[r²SCAN] VSi2 (space group P6222), Ni(Si) (remark: not checked against measurements): defect formation energy relative to the lowest-energy Ni site at the V-rich limit where a native defect becomes spontaneous = 0.00 eV, defect formation energy relative to the lowest-energy Ni site at the Si-rich limit where a native defect becomes spontaneous = 3.34 eV, E_f − E_f,min for Ni sites at mid-range chemical potentials = 0.71 eV